{"compound": "RbKNaAs", "space_group": "P6_3mc", "method": "DFT-PBEsol", "lowest optical phonon frequency at Γ (imaginary shown as negative) [cm⁻¹]": 45.39}
{"compound": "BeZn4Se2Te3", "space_group": "Cm", "method": "SevenNet-l3i5 (machine-learned potential)", "lowest optical phonon frequency at Γ (imaginary shown as negative) [cm⁻¹]": 42.95}
{"compound": "ordered Hg0.2Zn0.8Te", "space_group": "I-4m2", "system": "+1.2% shear strain between [100] and [001]", "method": "DFT-PBEsol", "lowest optical phonon frequency at Γ (imaginary shown as negative) [cm⁻¹]": 25.06}
{"compound": "CaAu2AgZn2", "space_group": "P-3m1", "method": "MACE-MPA-0 (machine-learned potential)", "lowest optical phonon frequency at Γ (imaginary shown as negative) [cm⁻¹]": 50.02}
{"compound": "Ta2Ru", "space_group": "P4/mmm", "method": "DFT-PBEsol", "lowest optical phonon frequency at Γ (imaginary shown as negative) [cm⁻¹]": 79.38}
{"compound": "FeNiZn2", "space_group": "P4/mmm", "method": "SevenNet-0 (machine-learned potential)", "remark": "doubtful: it relaxed to a cell whose proportions differ from the given one's by over 8%", "lowest optical phonon frequency at Γ (imaginary shown as negative) [cm⁻¹]": 102.5}
{"compound": "CaZnGa2Al", "space_group": "I-4m2", "method": "DFT-PBEsol", "lowest optical phonon frequency at Γ (imaginary shown as negative) [cm⁻¹]": 84.72}
{"compound": "BeHg4Se5", "space_group": "I-4", "system": "+2% biaxial strain in the (001) plane", "method": "DFT-r2SCAN", "lowest optical phonon frequency at Γ (imaginary shown as negative) [cm⁻¹]": 22.10}
{"compound": "Ba4Hf3ZrO12", "space_group": "P4/mmm", "method": "DFT-PBEsol", "lowest optical phonon frequency at Γ (imaginary shown as negative) [cm⁻¹]": 53.63, "average electronic part of the relative permittivity": 4.804, "long-wavelength index of refraction (isotropic average)": 2.192, "extraordinary minus ordinary refractive index": 0.000}
{"compound": "Pt5Se6Te4", "space_group": "P3m1", "system": "at 0.5 GPa", "method": "r2SCAN+D3(BJ)", "lowest optical phonon frequency at Γ (imaginary shown as negative) [cm⁻¹]": 23.08}
{"compound": "Ti3Sn2S5Se5", "space_group": "P3m1", "system": "on the lattice of Hf3Sn2S5Se5", "method": "rVV10", "lowest optical phonon frequency at Γ (imaginary shown as negative) [cm⁻¹]": -117.0}
{"compound": "K3Au2Br", "space_group": "P4/mmm", "method": "MACE-MPA-0 (machine-learned potential)", "lowest optical phonon frequency at Γ (imaginary shown as negative) [cm⁻¹]": 29.86}